Calculated properties

| compound | space group | system | theory | remark | result |
|---|---|---|---|---|---|
| 4H-SiC | P63mc, #186 | vanadium at the Si position, 4H polytype, charge 0, spin 1/2, on the quasi-cubic site of Si, about Cs symmetry, nucleus: Si with 4 C at 1.88 to 1.90 Å, 3.13 Å from the atom with the most spin | r²SCAN on HSE06 geometries | - | spin density integrated over the atom's Voronoi cell -0.001 electrons |
| gaseous SnCl2I2 | - | name: dichlorodiiodotin | binary-encounter-Bethe (BEB) theory on G0W0 levels//ωB97X-D3(BJ) | not checked against measurements | electron energy E_max at peak ionization cross section 59 eV |
| zinc-blende InP | F-43m | N on P's site next to P on In's site, charge 0, C3v symmetry, local vibrational mode: the 2nd highest of 7 found about its light atoms, 2-fold degenerate | r2SCAN | further local modes may be missing | fractional contribution of the defect's phosphorus atom to the kinetic energy of the mode 0.44; weight in the mode's kinetic energy distribution (KED) of a single P at 2.28 Å from the defect P, highest of 3 such atoms 0.19; fraction of the mode's kinetic energy on one P atom 2.28 Å from the defect P (2nd largest among 3 such atoms) 0.17; 3rd largest fractional contribution to the kinetic energy of the mode among the 3 phosphorus atoms 2.28 Å from the defect's phosphorus atom 0.16 |
| missing oxygen atom with 2 added hydrogen atoms near the GaN(1-100)/SiO2 interface | - | d_int = 0.7 Å (in a-SiO2, from interface #1) | r2SCAN | one site in one model; includes a wider rearrangement of the stack; not checked against measurements | E_bind(2 H) referenced to free atoms, positive for binding, q = +2 for both initial and final states 7.46 eV; Eb(2 H), free-atom reference, positive if bound, EF at EV(GaN) 7.21 eV; binding energy relative to 2 atomic H (positive if bound), Fermi level at the center of the GaN bandgap 5.52 eV |
| HO2⁻(aq) oxidation of the Si–C bond of the SiC or SiCO cluster model Si(OH)F2–CH2SiH3 | - | 3 additional explicit water molecules, 1 M etchant, stepwise oxidation | LC-ωPBE-D3(BJ)/SMD//B3LYP-D4 | this method missed its lab check; B3LYP-D4 and ωB97M-V disagree, so the saddle may be misplaced | effective activation Gibbs energy at 25 °C (maximum rise above the lowest preceding minimum, reactants and off-path minima included) 149.3 kJ mol⁻¹; log10 of the pseudo-first-order Eyring rate constant per bond in s⁻¹ at 25 °C and 1 mol/L etchant -13.4 |
| second TS of Ti-O bond breaking in the Ti-silicate model cluster Ti(OH)3-OSi(OH)3 by HCl in aqueous solution | - | 3 further explicit waters, etchant at 1 mol/L, its parts already together, a path on which the metal first binds the new group; at this point: H transfer | B3LYP-D4/C-PCM | - | modulus of the imaginary frequency ωi 549 cm^-1 |
| amorphous indium gallium zinc oxide with an atomic ratio of In:Ga:Zn = 2:1:2 | - | Zn atom (bonded to 4 O at 1.93 to 2.03 Å) (the lower in coupling of 2 such), melt-quench model no. 6, without defects | r²SCAN with semicore states | such values missed their lab check; a learned potential made the glass | ⁶⁷Zn C_Q -16.7 MHz |
| monoclinic HfO2 | - | C-S pair (C_O–S_O), charge -1, spin 1/2, on the O site with 4 Hf at a mean 2.20 Å and the O site with 3 Hf at a mean 2.08 Å, about C1 symmetry, nucleus: Hf with 6 O at 2.08 to 2.31 Å and 1 C at 2.17 Å, 2.17 Å from the atom with the most spin | PBEsol on HSE06 geometries | this charge is never the stable one | spin density integrated over the atom's Voronoi cell 0.087 electrons |
| TS-1 of the aqueous oxidation of the Al–P bond of AlCl2(H2O)–PH2 (cluster representing AlP) by H2O2 | - | 3 further explicit waters, etchant at 1 mol/L, multistep oxidation; at this point: 3 H transfers | B3LYP-D4/C-PCM | - | Al–P distance to the leaving group 2.464 angstrom; modulus of the imaginary frequency ωi 1000 cm^-1 |
| amorphous InGaZnO4 with 6.9 OH per nm² | - | band of the bend of OH bonded to two Zn (the lower in wavenumber of 2 such; one mode per cell) at the reacting site before the step O-H* + O-SiH3* → (O)2SiH2* + H2 (earlier: SiH3(NiPr2) binds at O-H and loses NiPr2 as HNiPr2), 1.2 nm² cell | PBEsol | such values missed their lab check in r2SCAN+rVV10; one small patch, and a learned potential made the glass; less sure, as it couples to atoms that were held | harmonic vibrational wavenumber ν̃ 733 cm^-1 |
| the reaction Co(iPr-amd)2* + H* → Co(iPr-amd)* + HiPr-amd* on Co(0001) | - | HiPr-amd: N,N'-diisopropylacetamidine, iPr-amd: N,N'-diisopropylacetamidinate | rev-vdW-DF2 | this method missed its lab check; a lower minimum lies just before the saddle; DFT didn't follow the whole path | E_act vs. separately adsorbed reactants 0.98 eV |
| an extra Ta atom in amorphous Al2O3 | - | charge +1, Fermi level at mid-gap, mean over cells' lowest sites | r2SCAN | not checked against measurements; a learned potential made the glass | solution energy referenced to bulk Ta 3.01 eV; incorporation energy relative to an isolated Ta atom -4.91 eV |
| SiO2 on (1-100) 4H-SiC | - | Si atom (bonded to 4 O at 1.61 to 1.66 Å; 3.1 Å from the defect's centre; 2.0 Å into the amorphous SiO2 from the interface) at a Si dangling bond (backed by three C) (charge -1; 0.2 Å into the 4H-SiC from the interface) in a stack | HSE06 ΔSCF | atoms' shifts narrowly missed their lab check; one small model of the interface; the frozen core made Si's shifts 12% too large in test molecules | defect-induced shift in the Si 2p binding energy of the same atom -0.79 eV |
| Al3Sc | Pm-3m, #221 | Ag randomly substituted for Al, Al-site fraction 16%, overall site fraction 12.0/100, no phonons, direction-averaged | r²SCAN + Kubo-Greenwood on PBEsol geometries | - | residual resistivity ρ0 64.3 micro-ohm cm; residual electrical resistivity normalized by defect concentration 5.3 μΩ cm per % of sites |
| β-Si3N4(0001) with 6.0 × 10¹⁴ Si-H and 6.0 × 10¹⁴ NH cm⁻² | - | etch step (*N)2(*NH)SiH + HF(g) → (*N)2SiHF···*NH2 (HF adding across the Si-N back bond (to *NH)), A_cell = 1.50 nm² | HSE06-D3(BJ)//r²SCAN+rVV10 | not checked against measurements | ΔE_ads prior to reaction (< 0 when bound) -0.46 eV; energy of the product state with respect to the non-interacting reactants 0.08 eV |
| pristine Cu(100) | - | ordered monolayer of the carboxylic acid C7HF5O2 (R-COOH → RCOO* + ½ H2, R = pentafluorophenyl), 2.63 molecules/nm², 1 per cell | BEEF-vdW on rev-vdW-DF2 geometries | this kind of calculation missed its lab check; such changes were mostly too negative | work function shift ΔΦ on coating 0.20 eV |
| pristine (100) facet of MgO | - | one impact of a neutral 50 eV Ar atom, incident along the normal, aimed at a point 0.1 Å from the highest Mg atom, on a line that passes 0.10 Å from Mg at the top and 0.09 Å from O 2.1 Å below the top, slab at 0 K, at the moment of the greatest force on the projectile | PBEsol on r²SCAN geometries | not checked against measurements; one trajectory, not a mean | potential energy relative to the slab at rest and the projectile at infinity 20.87 eV |
| MoP | P-6m2, #187 | Ti diffusion via vacancies, at a Mo lattice site with a paired Mo vacancy, rich limits bounded by the pure elements or by spontaneously forming vacancies, no competing compounds included | optB86b-vdW on r²SCAN geometries | the same calculation in r2SCAN missed its lab check; a structure wasn't relaxed in its final electronic state; a saddle isn't fully relaxed; diffusion in real samples may be far faster | activation energy of diffusion with equilibrium vacancies, Mo-rich 6.20 eV; activation energy of diffusion with equilibrium vacancies, P-rich 4.83 eV |
| W-for-Ta substitution in amorphous Ta39Al14N47 | - | mean value over the sites sampled | PBEsol on r²SCAN geometries | not checked against measurements; a learned potential made the glass | E_sub (vs. bulk W and bulk Ta) 1.48 eV |
| elementary step SiH4* → SiH3* + H* on the Ni/Si-terminated NiSi(111) surface precovered by 1.3 iPr-amd nm⁻² | - | 1.54 nm² cell, iPr-amd: N,N'-diisopropylacetamidinate | harmonic transition-state theory on optB88-vdW//rev-vdW-DF2 | the same calculation in rev-vdW-DF2 missed its lab check on clean surfaces' barriers; any barrier to entering the layer is left out; no saddle was found on the path | log10(reaction probability per collision from the gas) at 300 °C, site blocking by the layer ignored -2.2 |
| clean CoSi2(111) with the surface stacking sequence Si/Co/Si | - | C atom (bonded to H, 2 C and Hf) of intact adsorbed HfCp(NMe2)3, θ = 0.91 nm⁻² | RPBE ΔSCF on r²SCAN+rVV10 geometries | its lab check passed, but had no case like this; partly dissociated, with a bond stretched by over 18%; the hole is probably overscreened in this small cell; a charge-transfer final state, so the main line may lie higher | C 1s core-level binding energy (CLBE, Fermi-level reference, aligned to one measured peak) 284.08 eV |
| formation of ScCl2* and Cl* from adsorbed ScCl3 on (010)-oriented ScSi with Sc/Si surface termination (Miller indices for c < a < b) | - | - | rev-vdW-DF2 | - | Sc-Cl separation at the saddle point for the dissociating bond 3.71 angstrom; ν_imag of the transition state (magnitude, slab frozen) 75 cm^-1; net Bader charge of the adsorbate at the transition state -1.05 e; ZPVE correction to the forward barrier height -0.02 eV |
| a shorted capacitor of wurtzite AlN (0001) between Pt(111) electrodes | - | 8 cation planes thick, fcc Pt strained to fit the film, single domain, with 1/3 O added for each outermost cation at its top interface, polarized toward the top interface | TASK on r²SCAN+rVV10 geometries | not checked against measurements; an electrode reconstructed; an interface reacted; an electrode reconstructed in the reference capacitor | electron barrier shift ΔΦe at the upper interface (nonstoichiometric minus stoichiometric) -1.51 eV |
| reaction MoCp2* → Mo(Cp)* + (Cp)* on Si-terminated Mo5Si3(110) | - | - | r²SCAN+rVV10//rev-vdW-DF2 | the same calculation in rev-vdW-DF2 missed its lab check; the barrier may be far too high, as the path may not begin at the reactant's lowest pose; the saddle is mainly another motion than the bond's breaking | forward barrier Ea,fwd, referenced to the adsorbed reactant 1.12 eV |
| alpha-quartz SiO2 | P3221, #154 | S-Zr pair (S_O–Zr_Si), charge +3, spin 1/2, about C1 symmetry, nucleus: Zr with 6 O at 1.88 to 2.63 Å, part of the defect, 3.82 Å from the atom with the most spin | DD-PBE0 on HSE06 geometries | - | CQ(⁹¹Zr) -55.7 MHz; spin density integrated over the atom's Voronoi cell 0.002 electrons |
| amorphous Ga-Zn oxide (Ga:Zn = 1:2) | - | Ga atom (bonded to 4 O; 2.59 Å from the defect) at interstitial H (charge +1; as a hydroxyl; nearest metals Zn at 2.3 Å, Zn at 2.5 Å, Ga at 2.6 Å, Zn at 2.8 Å and Zn at 2.9 Å) | r2SCAN | such values missed their lab check; a learned potential made the glass | gallium-71 quadrupolar coupling C_Q 17.1 MHz; asymmetry ηQ of the quadrupole coupling tensor 0.59 |
| the second transition state in the aqueous cleavage of the Si-Si bond of SiF3-SiH3 (a cluster model of silicon) by OH⁻ with N(CH3)4⁺ | - | 3 further explicit waters, etchant at 1 mol/L, its parts already together, associative path; at this point: Si-Si breaks | B3LYP-D4/C-PCM | - | internuclear distance of the scissile Si–Si bond to the leaving group 3.326 angstrom; modulus of the imaginary frequency ωi 116 cm^-1 |
| single Ni adatom on bare C54-TiSi2(001) | - | reactive adsorption included | r²SCAN+rVV10 | this method missed its lab check; may include a change of the surface itself; it reacts with the surface, and a lower structure may well be missing; the thin slab distorts; the surface is metastable, as it has a lower form | adatom binding energy Eb, free-atom reference (positive = bound) 5.51 eV |
| rhombohedral YOF | R-3m | Cd on Y's site | r²SCAN with HSE06 band edges | a charge may not be stable; this method missed its lab check on levels | zero-phonon line energy E_ZPL for capture of an electron by the defect with charge 0 5.40 eV; relaxation energy E_rel (electron capture, initial charge 0) 1.13 eV; average phonon energy for electron capture in charge state 0 48 meV; lower limit of the Huang-Rhys parameter for electron capture at q = 0 23.3; classical barrier for electron capture by multiphonon emission at a center of charge 0 4.04 eV; spectral width of the emission at room temperature (e⁻ capture, initial q = 0) 0.64 eV |
| amorphous In-Ga-O with In:Ga = 1:1 | - | O atom (bonded to 3 In and 1 Ga at 1.90 to 2.29 Å), melt-quench model no. 8, without defects | LAK on r²SCAN geometries | such values missed their lab check; a learned potential made the glass | nuclear quadrupole coupling constant C_Q of ¹⁷O 2.17 MHz |
| amorphous indium gallium zinc oxide with an atomic ratio of In:Ga:Zn = 5:1:6 | - | O atom (bonded to 1 In, 1 Ga and 1 Zn at 1.85 to 2.12 Å), melt-quench model no. 5, without defects | LAK on r²SCAN geometries | such values missed their lab check; a learned potential made the glass; the sign means little, as η is near 1 | nuclear quadrupole coupling constant C_Q of ¹⁷O -4.42 MHz |
| amorphous indium gallium zinc oxide with an atomic ratio of In:Ga:Zn = 1:1:2 | - | O atom (bonded to 1 Ga and 2 Zn; 3.17 Å from the defect) at an O vacancy (charge +2; the missing O was bonded to 2 In, 1 Ga and 1 Zn; nearest metals In at 2.3 Å, Zn at 2.5 Å, Ga at 2.8 Å, In at 2.8 Å and Ga at 3.0 Å) | r2SCAN | not checked against measurements; a learned potential made the glass; without the cell's charged background, about 0.2 eV higher per unit of positive charge; with the core hole its sign may differ | O 1s binding energy shift in the initial-state approximation, relative to the O mean in the pristine film -0.44 eV; defect-induced initial-state shift in the O 1s binding energy of the same atom -0.14 eV |